Calculated properties

Compound; Space group; Functional; E_form [eV/atom]
BeP2O6; P43212; r²SCAN+rVV10; -2.5
Al1 C1 O1 Sc1; P6₃mc; PBE0; -1.9
Ca3 Se5 Sn2; R3̄m; r²SCAN+rVV10; -1.6
Bi2 Br1 Cl1; Cm; optB86b-vdW; -0.6
Ag1 Ca2 S4 Y1; P2/m; DFT (r2SCAN); -2.0
Ge1 Ir1 Se1; P2₁/c; r²SCAN+rVV10; -0.4
LaBeB; P-6m2; DFT (r2SCAN); 0.0
BiCdTe; R-3m; r²SCAN+D4; -0.3